Simulation summary

With PET-MAD-S 1.6 (machine-learned potential), we obtain for the (10-10) face of AgAlSc4Zn2 [R-3m] (4.1 Å thin film) a surface energy of 1.5 J/m2.
With PET-OMat-S (machine-learned potential), we obtain for As substituting for Bi in Pt5GaBi [P4/mmm] (1 in 4) an energy of substitution of 0.0 eV.
With AM05, we obtain for Si4Ti5 [P41212] a density of states N(E) averaged over approximately EF ± 0.4 eV of 0.643 states/eV per atom.
With r2SCAN+SOC, we obtain for CaHf3N4 [P63/mmc] a density of states N(E) averaged over approximately EF ± 0.4 eV of 0.229 states/eV per atom.